DFT results

We ran PBEsol at r2SCAN's lattice on a hydrogen–hydrogen defect pair (H_i–H_i) in zircon-type HfSiO4 (charge 0, C2 symmetry) and found that its H-H bond distance at the defect site is 0.759 Å.